First-principles data

Within r2SCAN, Sc2SiS [Cmcm] is found to have a computed electronic band gap of 0.00 eV.

Be₃CdTe₄ [P4̄m2] (carriers: holes) was studied in a thermal average over PBEsol's bands (fitted to HSE06's, with spin-orbit coupling), where its valence-band conductivity effective mass based on HSE06 bands equals 0.419 m₀.

GeSn₂Ta₅ [I4/mcm] (gap: HSE06) was studied in r²SCAN, with independent particles, where its thickness for OD 3 at 193 nm equals 48 nm, its refractive index n of the film at 193 nm equals 2.30 and its extinction coefficient k of the film at 193 nm equals 2.18.

Within r²SCAN+rVV10, with independent particles, Cu3GeS4 [P-43m] is found to have an extinction coefficient k of the film at 193 nm of 1.42 and a refractive index n of the film at 193 nm of 2.30.

Within r2SCAN, LiAlB4 [P6/mmm] is found to have a G of 113 GPa and an elastic modulus (E) of 265 GPa.

BiS₆Ta₃ [R3̄c] was studied in HSE06, where its magnetic moment per atom equals 0.00 μB/atom.

CaNi₃O₇ [R3̄] (temperature: 300) was studied in r²SCAN+U, where its largest principal value of the r2SCAN+U BTE lattice thermal conductivity tensor at 300 K equals 24.23 W/(m K), its directionally averaged isotopically pure lattice thermal conductivity κ_lat at 300 K from the Boltzmann transport equation with r²SCAN+U equals 18.68 W/(m K), its four-phonon contribution to the total scattering rate of heat-carrying phonons at 300 K (BTE, r2SCAN+U) equals 3.0 %, its mean free path at which the normalized cumulative κph reaches 0.5 at 300 K in r²SCAN+U BTE calculations equals 78.6 nm, its BTE-calculated LTC along the a axis at 300 K using r2SCAN+U equals 24.23 W/(m K) and its κ_lat,b (300 K, BTE, r²SCAN+U) equals 24.23 W/(m K).

PdPt₃Se₈Th₂ [P1̄] was studied in r²SCAN+rVV10 with the gap of HSE06, with independent particles, where its extinction coefficient k of the film at 248 nm equals 1.75 and its refractive index n of the film at 248 nm equals 2.71.

AlCu₆Si(001) surface [Pmm2] was studied in r2SCAN, where its surface energy σ equals 1.19 J m⁻².

aluminum antimonide [P6₃mc] (temperature: 300) was studied in r²SCAN+rVV10, where its κph ∥ c (300 K, BTE, r2SCAN) equals 33.40 W/(m K). As measured, AlSb (sphalerite, F-43m) has a thermal conductivity of 60 W/(m K) (300 K).

Within HSE06, on the structure from r²SCAN+U, rhombohedral BiFeO3 [R3c] is found to have a high-frequency relative permittivity of 6.31.

Within r2SCAN, C₃ReW₂ [R32] is found to have an average volume per atom of 10.2 A^3/atom.

Cs₄O₄Sn [P2₁/c] was studied in r2SCAN, where its mass density equals 5.04 g cm⁻³, its decomposition energy (negative if stable) equals -82 meV/atom and its cohesive energy per atom equals 3.55 eV/atom.

Within r2SCAN, TiNb3Al20 [P312] is found to have a computed electronic band gap of 0.00 eV.

Within r²SCAN with independent particles and HSE06's gap, Lu₂O₇Pb₄ [Iba2] is found to have a constringence of 13.3, a spread of the absorption onset energy E_onset between polarisations of 0.06 eV, an independent-particle electronic dielectric constant of 4.95, a theoretical maximum solar cell efficiency for a film 500 nm thick of 1.3 % and an abs. coeff. (589 nm) of 0.00 per μm.

Within r²SCAN, of the electrons alone, at long wavelengths, LaO₁₂Ta₃Y₂ [C2/c] is found to have an optical anisotropy Δn of 0.109 and a real part of the refractive index of 2.073.

Mo₄N₈Zn₂Zr [P2/m] was studied in r2SCAN, where its average volume per atom equals 10.5 A^3/atom.

Within optB86b-vdW, ScRuNOF6 [Cm] is found to have an enthalpy of formation of -2.42 eV/atom.

rhombohedral YOF [R-3m] was studied in r2SCAN, where its κ_lat along the a axis at 300 K from the phonon Boltzmann equation in r2SCAN equals 8.44 W/(m K), its lattice thermal cond. κ_latt ∥ b (T = 300 K, r2SCAN, Boltzmann eq.) equals 8.44 W/(m K), its κph ∥ c (300 K, BTE, r2SCAN) equals 5.85 W/(m K), its phonon mean free path at 50% cumulative lattice thermal conductivity at 300 K (BTE, r2SCAN) equals 20.3 nm, its κL (avg., isotopically pure, 300 K, r2SCAN-BTE) equals 7.58 W/(m K) and its proportion of heat-carrying phonon scattering due to four-phonon interactions in an r2SCAN BTE calculation at 300 K equals 5.6 %.

Ti₃O₃F₆·H₂O [Cmm2] was studied in r²SCANh, where its computed minimum direct energy gap equals 3.82 eV, its mass density equals 2.91 g cm⁻³ and its decomposition energy (negative if stable) equals 100 meV/atom.

CsCl-type cesium fluoride was studied in HSE06 with spin-orbit coupling, where its HSE06 lowest direct band gap minus fundamental band gap, both including spin–orbit coupling equals 0.00 eV, its valence-band-edge valley splitting calculated with HSE06 equals 0.000 meV, its Rashba character of the spin texture around the conduction band minimum in HSE06 equals 0.00 % and its relative weight of the Rashba component in the HSE06 valence-band-edge spin texture equals 0.00 %.

Within HSE06, Cs₂GePb [I4₁cd] is found to have a computed minimum direct energy gap of 1.10 eV and a computed Eg^SOC of 1.03 eV.

AgAl₂CuSe₄ [I4̄2m] was studied in HSE06, where its average volume per atom equals 23.3 A^3/atom.

Ba₇Mn₄O₁₅ [P2₁/c] was studied in r²SCAN+U, where its magnetic moment per atom equals 0.00 μB/atom.

IrRh₃Sc₄(112) surface [P4/mmm] was studied in r2SCAN, where its work function Φ equals 4.05 eV.

ClPSi [P3m1] was studied in r2SCAN, where its computed electronic band gap equals 2.61 eV.

MoCu3Ga3 [R3] was studied in r2SCAN, where its computed electronic band gap equals 0.00 eV.

Within HSE06, GeInLiO₄ [P4₁22] is found to have an average volume per atom of 11.2 A^3/atom.

HfZr2Ta2O11 [Pnna] was studied in HSE06, where its computed electronic band gap equals 4.82 eV.

Within Boltzmann equation in r²SCAN, molybdenum disilicide [Pnma] (remark: without scattering by electrons; metallic, and in good metals electrons carry most of the heat; the lattice part leaves out scattering by electrons, so may be too high) is found to have a ratio of maximum to minimum directional lattice thermal conductivity at 300 K from the Boltzmann transport equation with the r2SCAN functional of 1.29, a minimum principal component of κph(300 K) from the BTE at the r²SCAN level of 27.61 W/(m K) and an orientationally averaged κ_lat at 300 K from r2SCAN of 32.5 W/(m K). Experiment gives MoSi2 (tetragonal, I4/mmm) a thermal conductivity of 49 W/(m K).

Mn2TiO6 [Pnnm] was studied in r²SCAN+U, where its magnetic moment per atom equals 0.00 μB/atom.

Within HSE06, Cs₂Ni₂O₃ [C2/m] is found to have an enthalpy of formation of -1.19 eV/atom.